We ran optB86b-vdW on r2SCAN geometries on the point defect Pd_Au in AuAl₂ (Fm-3m) (remark: not checked against measurements) and found that its Pd impurity formation energy, referenced to bulk Pd and bulk Au is -0.63 eV.

We ran PBEsol on r2SCAN geometries on the point defect Cd_Ta in Ta₂AlC (P6₃/mmc) (remark: not checked against measurements) and found that its Cd impurity formation energy, referenced to bulk Cd and bulk Ta is 3.41 eV.